DFT results

r2SCAN+rVV10 predicts that the reaction C8H18O3P* + H* → OctPO3H2 at a full inhibitor layer of octylphosphonic acid (bound by OctPO3H2 + OH* → PC8H18O3* + H2O; 0.7 per nm²) on methyl-terminated amorphous SiO2 with residual OH (2.8 Si-CH3 and 1.4 OH per nm²), a model of SiOCH (1.45 nm² cell) (remark: this method missed its lab check on layers' densities and losses; crowded by its periodic images; one patch of a glass that a learned potential made; the products lie above the transition state; the saddle may be that of another motion; the slab may have a lower form) has an activation barrier of 0.95 eV.